* Pb2ZrNbO6 (lead zirconium niobium oxide) (P4/mmm): DFT-PBEsol DOS within ~0.2 eV of EF 0.323 states/eV per atom
* intermetallic CuAl3 (C2/m), uniaxial [100] strain of +1.2%: DFT (r2SCAN) DOS within ~0.2 eV of EF 0.337 states/eV per atom